Calculated properties

According to PBE+D3(BJ), Sc₃SbSe₃Te₃ in Pm has a ρ_calc of 5.403 g/cm³, a mean distance to the closest neighbouring atom of 2.736 angstrom, a lattice parameter a of 6.958 angstrom, a b of 4.002 angstrom, a c lattice constant of 9.954 angstrom and a ∠(a, c) of the conventional cell of 103.7 deg. According to r2SCAN meta-GGA, manganese arsenide in P6₃/mmc (keeping the MnSb lattice) has a mean distance to the closest neighbouring atom of 2.801 angstrom and a mean bond length between the As site and its 6 nearest neighbours of 2.801 angstrom. At the DFT (PBE) level, scandium niobate in Cmmm shows a K_0 of 183 GPa. At the EAM (force field) level, Fe₈Co₇Ni in P4/mmm ((001) plane strained biaxially by -0.5%) shows a cell volume per atom of 11.4 Å³ per atom.